DFT results

r²SCAN+U gives alpha-cobalt pyrophosphate [P2_1/c] a modulus of rigidity of 56 GPa and an E-modulus of 146 GPa. r²SCAN gives Nb5GaSb2 [I4/mcm] a modulus of rigidity of 94 GPa and an E-modulus of 239 GPa. r²SCAN predicts that MnIrSi [P-62m] has a modulus of rigidity of 96 GPa and an E-modulus of 248 GPa. r²SCAN+U predicts that OsVO4 [I4_1md] has a modulus of rigidity of 104 GPa and an E-modulus of 272 GPa.